sodium-doped ZnO with a dopant concentration of 10^15.9 cm⁻³, annealed at 900 °C after growth at 900 °C, an anion share of 1 and a hydrogen partial pressure of 10^0 bar by VASP (PBEsol) (remark: hydrogen from H2 or its compound with the anion, whichever gives it the lower chemical potential) -> EF(300 K) 0.255 eV, thermal ionisation energy of the acceptor 0.234 eV, log₁₀(solubility/cm⁻³) 20.43, supersaturation Δμ -1.32 eV
aluminum-doped GeO2 with a dopant concentration of 10^16 cm⁻³, annealed at 900 °C after growth at 1300 °C, an anion share of 1 and a hydrogen partial pressure of 10^−0.5 bar by our DFT code (r2SCAN) (remark: hydrogen from H2 or its compound with the anion, whichever gives it the lower chemical potential) -> EF(300 K) 0.217 eV, thermal ionisation energy of the acceptor 0.112 eV, log₁₀(solubility/cm⁻³) 20.85
magnesium-doped GaN with a dopant concentration of 10^15.3 cm⁻³, annealed at 650 °C after growth at 1050 °C, an anion share of 1 and a hydrogen partial pressure of 10^0 bar by our DFT code (r2SCAN) (remark: hydrogen from H2 or its compound with the anion, whichever gives it the lower chemical potential) -> EF(300 K) 0.282 eV, thermal ionisation energy of the acceptor 0.218 eV
cubic AlN crystal with 10^15 magnesium atoms per cubic centimeter, grown at 1300 °C and anion share 1 in a hydrogen ambient of 10^−1 bar and subsequently heat-treated at 1100 °C by our DFT code (r2SCAN) (remark: hydrogen from H2 or its compound with the anion, whichever gives it the lower chemical potential) -> EF(300 K) 0.342 eV, supersaturation Δμ -2.09 eV